DFT results

| formula | space group | system | method | remark | near-Fermi-level density of states (DOS, window half-width ≈ 0.2 eV) [states/eV per atom] |
|---|---|---|---|---|---|
| Sr2Cu3Al6 | P-62m, No. 189 | (10-10) surface plane, 6.7 Å slab | HSEsol+SOC | doubtful | 0.275 |
| CoGaGe | F-43m | (110) surface, 11.8 Å film | DFT (LDA) | - | 0.725 |
| Pt10GeSi4 | C2/m, No. 12 | (110) surface plane, 10.7 Å slab | r²SCAN+SOC | - | 0.398 |
| Ti4CuZn | P4/mmm, No. 123 | (110) surface plane, 6.2 Å slab | hybrid DFT (HSE06) | - | 0.751 |